Simulation summary

When ilmenite-type MgSnO3 is calculated with DFT-PBEsol, the static k value is 10.4. Measurements on MgSnO3 (phase not stated) find a static permittivity of 33 (ceramic, 293 K, at 1 MHz).
We ran DFT-PBEsol on Hf3N4 (#220) and found that its static k value is 14.6. Experiment gives Hf3N4 (amorphous) a static permittivity of 30 (film, grown by atomic layer deposition).
When 1T-HfS2 (+2% [1-100] uniaxial strain) is calculated with r2SCAN+D3(BJ)-ATM, the static k value is 25.8. Experiment gives unstrained HfS2 (CdI2 type, P-3m1) a static permittivity of 20.5 (in the basal plane, 298 K, infrared reflectance).
We ran DFT-PBEsol on 2H-SiC (P63mc) (+1.12% shear strain between [0001] and [1-100]) and found that its static k value is 10.6. Measurements on unstrained SiC (4H, P63mc) find a static permittivity of 9.7 (300 K).
When BaSrHfTiO6 (Pmm2) is calculated with DFT (LDA), the static k value is 57.4.
We ran DFT (LDA) on K3Cl2I (#187) (pressure: 6 GPa) and found that its static k value is 4.4.
When HfPtSi (F-43m) (+2% biaxial strain in the (110) plane, other dimensions held) is calculated with DFT-PBE, the static k value is 20.4.
We ran DFT (LDA) on w-BN (#186) (pressure: 8 GPa) and found that its static k value is 6.6. As measured, BN (phase not stated) at ambient pressure has a static permittivity of 7.1.
We ran PBE+D3(BJ) on tetragonal BiOCl (#129) (-1% [001] uniaxial strain) and found that its static k value is 40.0.
When ordered Cd0.5Zn0.5S (#156) (-1.5% biaxial strain parallel to (0001)) is calculated with DFT-PBE (remark: doubtful), the static k value is 9.7.
We ran DFT-PBEsol on KAlTe2 (#140) and found that its static k value is 9.8.
When MgZnO2 (P-4m2) (+3% shear strain between [100] and [001]) is calculated with DFT-PBE, the static k value is 7.8.
When SD-Li2PNO2 ((010) biaxial strain, ε∥ = +3%, ε⊥ = 0) is calculated with DFT-r2SCAN, the static k value is 6.9.
We ran DFT-r2SCAN on Ba2ZrSnO6 (#225) (+1.2% shear, axes [001] and [110]) and found that its static k value is 24.3.
We ran DFT-PBE on Ga5AlN6 (#156) (-2.4% biaxial strain parallel to (10-10)) and found that its static k value is 10.0.
We ran DFT-PBEsol on Ba2H3NO6 (#189) (+3.6% biaxial strain parallel to (0001)) and found that its static k value is 12.6.
We ran DFT-PBEsol on fluorite-type SiO2 and found that its static k value is 35.1. Experimentally, SiO2 (amorphous) has a static permittivity of 3.78 (298 K).
We ran DFT-PBE on La2YLuO6 (P3m1) and found that its static k value is 29.9.
When zircon-type ScPO4 (#141) (+0.5% biaxial strain parallel to (001)) is calculated with DFT-PBEsol, the static k value is 11.5.
When eitelite Na2MgC2O6 (pressure: 5 GPa) is calculated with DFT-PBE, the static k value is 6.4.
When ZrGeO4 (#65) is calculated with DFT-PBE (remark: doubtful), the static k value is 26.8.
When ordered CdS0.5Se0.5 (#160) is calculated with DFT-r2SCAN (remark: doubtful), the static k value is 9.5.
We ran DFT-PBEsol on CsHClF (#46) (-1% biaxial strain parallel to (010)) and found that its static k value is 6.4.
When KYS2 (#166) is calculated with DFT-PBE, the static k value is 12.4.
We ran DFT-PBE on ordered Sn0.5Ge0.5O2 (#82) and found that its static k value is 5.7.
When Li2Ca2Mg2O5 (#164) (using the Li2Sr2Mg2O5 cell parameters) is calculated with DFT-PBE, the static k value is 21.2.
We ran DFT-PBEsol on CaCd2P2 (P-3m1) (at 1.5 GPa) (remark: doubtful) and found that its static k value is 20.9.
When GeC (P63mc) (on the lattice of SiC) is calculated with DFT-PBE, the static k value is 10.0.
When SnC (#186) is calculated with DFT-PBEsol (remark: doubtful), the static k value is 13.9.
When ZnSnSSe (P3m1) is calculated with DFT-PBEsol (remark: doubtful), the static k value is 13.2.
When NaYbTe2 (#166) is calculated with DFT-PBE, the static k value is 15.9.
We ran DFT-PBE on TiSiC2 (P63mc) (remark: doubtful) and found that its static k value is 19.3.